{"compound": "bilayer MoSSe with the Se–Se interface (S–Mo–Se/Se–Mo–S) and AbA BcB stacking", "system": "site order bottom to top, uppercase = anion, symmetric double-gate doping, Tel = 300 K, fixed ions", "method": "r²SCAN+rVV10", "remark": "not checked against measurements", "fraction of the 2DEG in layer 1 from the bottom at sheet density ns = 0.3×10¹³ cm⁻²": 0.59, "fraction of the 2DEG in layer 2 from the bottom at sheet density ns = 0.3×10¹³ cm⁻²": 0.41, "fraction of the 2DEG in layer 1 from the bottom at sheet density ns = 1×10¹³ cm⁻²": 0.57, "fraction of the 2DEG in layer 2 from the bottom at sheet density ns = 1×10¹³ cm⁻²": 0.43, "fraction of the 2DEG in layer 1 from the bottom at sheet density ns = 3×10¹³ cm⁻²": 0.54, "fraction of the 2DEG in layer 2 from the bottom at sheet density ns = 3×10¹³ cm⁻²": 0.46}
{"compound": "bilayer GaSe (parallel, AbbA BccB stacking)", "system": "site order bottom to top, uppercase = anion, symmetric double-gate doping, Tel = 300 K, fixed ions", "method": "LDA", "remark": "not checked against measurements", "fraction of the 2DEG in layer 1 from the bottom at sheet density ns = 0.3×10¹³ cm⁻²": 0.53, "fraction of the 2DEG in layer 2 from the bottom at sheet density ns = 0.3×10¹³ cm⁻²": 0.47, "fraction of the 2DEG in layer 1 from the bottom at sheet density ns = 1×10¹³ cm⁻²": 0.53, "fraction of the 2DEG in layer 2 from the bottom at sheet density ns = 1×10¹³ cm⁻²": 0.47, "fraction of the 2DEG in layer 1 from the bottom at sheet density ns = 3×10¹³ cm⁻²": 0.52, "fraction of the 2DEG in layer 2 from the bottom at sheet density ns = 3×10¹³ cm⁻²": 0.48}